Computed values

Co4NiPt3 (space group Cm) / PBEsol / atomic volume 12.4 A^3/atom
Zr2NbB6 (space group #166) / PET-OMat-S (machine-learned potential) / atomic volume 10.0 A^3/atom